| formula | case | theory | remark | pre-reaction co-adsorption energy of both molecules, negative for binding [eV] | net reaction energy including product desorption, from separated reactants to separated products [eV] | E_rxn at the most stable site found (separated products vs. separated reactants) [eV] | energy of reaction from isolated reactants to adsorbed products, before any product desorbs [eV] | total desorption energy of the two gaseous products [eV] |
|---|---|---|---|---|---|---|---|---|
| α-cristobalite SiO2(101) with 4.9 Q3 silanols (single Si-OH) per nm² | reaction O-H* + SiMe3(OMe) + H2O → O-SiMe3* + MeOH + H2O (first ligand exchange), 1.63 nm² surface cell | r²SCAN+rVV10 | not checked against measurements | -1.57 | -0.37 | -0.45 | -1.56 | 1.19 |